First-principles data

MACE-MPA-0 (machine-learned potential) gives AlAs5Ga3In (Imm2) (Imm2 order with 20% unlike pairs) a ΔE relative to the Imm2 ordered structure (40% unlike pairs) of 0.280 meV per atom.